Computed values

1. rock-salt lithium iodide: PBEsol mean electronic dielectric constant ε∞ 4.343, static refractive index n(0) averaged over directions 2.084, birefringence (ne − no) 0.000 [measured: electronic permittivity = 3.8, refractive index = 1.95 (activated scintillator)]
2. Y2GaSn2As (Amm2), (010) surface, 8.8 Å film: MACE-MPA-0 (machine-learned potential) surface formation energy 0.75 J/m2
3. nevskite (bismuth monoselenide), neutral Bi-on-Se antisite defect (site 3 of 3), 36-atom cell, Bi-rich: LDA (remark: doubtful: it includes the strain energy of another functional's geometry) E_f 0.14 eV
4. GeP₃ (germanium triphosphide) (R3̄m): PBEsol density of states within about 0.2 eV of the Fermi energy 0.217 states/eV per atom
5. rhombohedral Sb (R-3m), Si substituting for Sb, 1 in 32: r2SCAN cell parameter a 4.305 Å, unit-cell parameter c 11.61 Å, mean distance between the dopant and its 3 nearest neighbours 2.706 Å, relative variation of the volume per atom -1.834 %
6. Sb₂Te₃ (antimony tritelluride) (R3̄m), 2D slab, 3 layers: PET-OMat-S+D3(BJ) (machine-learned potential) cleavage energy 0.39 J/m2
7. TaMoS₃Te (P3m1), Br incorporated on the S sublattice (site 3 of 3), 1 in 12: r2SCAN+D3(BJ) cell parameter a 3.338 Å, unit-cell parameter c 12.86 Å, mean distance between the dopant and its 3 nearest neighbours 2.702 Å, relative variation of the volume per atom 1.957 %
8. thortveitite-type indium germanate(110) surface, 15.7 Å film: PBEsol E_vac − E_VBM 7.41 eV
9. Mo₂SeTe₃ (P3m1), neutral Mo vacancy (next to 3 Se and 3 Te), 24-atom cell: rev-vdW-DF2 mean outward displacement of first-shell atoms from the defect site -0.052 Å, largest host-atom relaxation distance 0.127 Å
10. Pb₄SnSe₅ (I4/mmm): SevenNet-l3i5 (machine-learned potential) ΔEf -0.54 eV atom⁻¹
11. Co₂PtCu(110) surface (Pmmm), 4.2 Å film: PBEsol net magnetic moment μ 0.99 μ_B/atom
12. Cd₄SSe₃ (P3m1), Te incorporated on the Se sublattice (site 2 of 3), 1 in 12: r2SCAN ΔE_sub 0.54 eV
13. Al₂SeS (P6₃mc), 2D slab, 1 layer: r2SCAN+D4 (remark: doubtful) electron band mass 0.54 m_e
14. Li₂Be₂GeS (P4mm), neutral Ge vacancy, 24-atom cell: PBE+D3(BJ) (remark: doubtful: the moment doesn't fit the electron count, so bands are partly filled on this k-mesh) M_tot per cell 0.888 μB, highest spin magnetic moment among all atomic sites 0.070 μB
15. NbS2 (P42/mnm), (001) surface, 4.9 Å film: PBEsol workfunction 4.89 eV
16. InGaAsSb (P3m1): PBEsol ΔEf -0.07 eV atom⁻¹